When a free-standing 2D crystal of MoReS4 (C2/m) (1 layer) is calculated with DFT-LDA, the E_vac − EF is 5.99 eV.
When the (110) surface plane of YIrGe (Pnma) (5.4 Å film) is calculated with r2SCAN meta-GGA, the E_vac − EF is 3.60 eV.